1. Sr2In2O5 [C2/m, monoclinic]: r2SCAN+rVV10 ΔE_f -2.38 eV atom⁻¹
2. Ta2PdSe6 [C2/m, monoclinic], Nb_Ta, 1/6 substitution: BEEF-vdW ΔE_sub -0.12 eV
3. MgHfPt14 [P4/mmm, tetragonal]: r²SCAN unit-cell parameter a 5.544 Å, c-axis lattice parameter 8.064 Å
4. B5P2AsSb2 [P1, triclinic]: r²SCAN bulk modulus B 134 GPa